Simulation summary

At the rev-vdW-DF2 level, CuO(cod) adsorbed on Cu(111) (cod: 1,5-cyclooctadiene) shows a nearest-neighbour distance from adsorbate Cu to surface Cu of 2.43 Å, a nearest-neighbour O_ads–Cu_surf distance of 1.94 Å, a longest copper-carbon bond length in the adsorbate of 2.28 Å, a largest C-C bond length inside the adsorbate of 1.55 Å and a Cu-O bond length of the adsorbed species of 2.05 Å.